- monoclinic YSeO₃F (No. 11), +1.5% uniaxial strain along [100]: r2SCAN volume 16.9 Å^3/atom